## hcp cobalt metal, substitutional cadmium (CdCo)
RPBE results
solute local moment: -0.1 Bohr magnetons
change in total magnetic moment due to the defect: -2.5 Bohr magnetons